Simulation summary

S substituting for Si at the coincidence interface of Si-terminated NiSi2(111) with Ti-terminated TiN(111), one impurity atom per 0.88 nm², near-coincidence match of 7:12 surface cells, in-plane rotation 10.9°, misfit accommodated by straining TiN -2.8% and -2.8% by RPBE (remark: not checked against measurements; an idealized interface, with no sites tried inside the TiN) → E_seg,min (from a substitutional site in bulk NiSi2, negative if bound) -1.26 eV
one Hf atom on free-standing graphene with a 21.8° tilt boundary of pentagons and heptagons by HSE06+rVV10 on r2SCAN+rVV10 geometries (remark: the same calculation in r2SCAN+rVV10 missed its lab check) → adsorption energy at the most stable site, relative to the isolated atom (positive = bound) 2.82 eV, energy at the top of the pass-through barrier, relative to the atom far from the sheet 2.13 eV, energy of the most strongly bound site measured from the adatom state on the pristine sheet -1.20 eV, energy at the top of the pass-through path measured from the adatom state on the pristine monolayer 3.76 eV
surface decomposition of Al(CH3O)I2* to Al(CH3O)I* + I* on the Al termination of Al3Ta(110) by optB88-vdW//rev-vdW-DF2 (remark: the same calculation in rev-vdW-DF2 missed its lab check; the top lies below the separated reactants or products) → activation energy from the adsorbed reactant 0.44 eV, Ea,app (from the gas-phase reactant) -2.64 eV
m-HfO2, Mg(Hf) center, charge -1, spin 1/2, about C1 symmetry, nucleus: Mg with 6 O at 2.02 to 2.25 Å, part of the defect, 2.17 Å from the atom with the most spin by r2SCAN on HSE06 geometries (remark: this charge is never the stable one; the isotropic part lacks core polarization) → ²⁵Mg Fermi contact term a_iso 1.96 MHz, b(²⁵Mg) = (A∥ − a)/2 -0.19 MHz